Simulation summary

triclinic C12H14N4O6Zn (P-1, No. 2) by PBEsol+D3 (remark: doubtful) => orientationally averaged effective hole mass (harmonic average) 2.815 m_0
orthorhombic BaGe3S4 (Cmmm, No. 65) by r²SCAN => orientationally averaged effective hole mass (harmonic average) 0.448 m_0, isotropic shear modulus μ (Hill approximation) 32.50 GPa, VRH-averaged elastic modulus E 82.38 GPa, Poisson's ratio (Hill) 0.267, aggregate compressional wave velocity V_P 4.857 km/s
BaIn2Te4 (I422) by r²SCAN => orientationally averaged effective hole mass (harmonic average) 0.355 m_0
Ge2ZnO2Cl2 (C2/m) by rev-vdW-DF2 => orientationally averaged effective hole mass (harmonic average) 1.456 m_0